Calculated properties

PBE0 run on trigonal Tl₂LiInCl₆ (space group P3̄m1), at 6 GPa finished: computed lowest direct bandgap = 5.187 eV
HSE06@PBE run on monoclinic Ga₃AlAs₃Sb (space group Cm), +5.4% shear strain between [010] and [100] finished: computed E_gap = 0.98 eV
DFT (LDA) run on Sr2HfGeO6 (space group Fm-3m), at 5 GPa finished: volume = 11.7 Å³ per atom
DFT-PBE run on cubic Pb₂ZrHfO₆ (space group Fm3̄m), on the lattice of Pb2ZrTiO6 finished: average distance from each atom to its closest neighbor = 2.201 angstrom, ⟨d⟩ from the Hf site to its 6 NNs = 2.029 angstrom
DFT-r2SCAN run on hexagonal dinickel germanide (space group P6₃/mmc), +1% biaxial strain in the (0001) plane finished: density of states N(E) averaged over approximately EF ± 0.2 eV = 0.607 states/eV per atom
PET-OMat-S (machine-learned potential) run on trigonal Ir₂Ag₃Cu₁₁ (space group P3m1) finished: lowest optical phonon frequency at Γ (imaginary shown as negative) = 16.17 1/cm
HSE06@PBE run on rhombohedral InGaO₃ (space group R3c), -1% biaxial strain in the (10-10) plane finished: computed lowest direct bandgap = 3.429 eV [experiment: unstrained InGaO3 (β-Ga2O3 type, C2/m): band gap 3.3 eV (approximate)]
CHGNet 0.3.0 (machine-learned potential) run on HfWCo (space group Fmmm) finished: volume = 15.6 Å³ per atom
DFT (LDA) run on As2SeTe2 (space group C2/m) finished: volume = 25.4 Å³ per atom
DFT-PBEsol run on orthorhombic VPt₂Si₃ (space group Pmc2₁), +3% biaxial strain in the (001) plane finished: density of states N(E) averaged over approximately EF ± 0.4 eV = 0.368 states/eV per atom
DFT-PBEsol run on trigonal YCu₂GaO₄ (space group P3̄m1) finished: lowest optical phonon frequency at Γ (imaginary shown as negative) = 45.04 1/cm
PBE+D3(BJ) run on trigonal CdGa₂SnO₆ (space group P3̄m1), +2% biaxial strain in the (0001) plane, other dimensions held finished: E_strained − E_unstrained = 9.539 meV per atom, average in-plane stress (tensile positive) = 6.145 GPa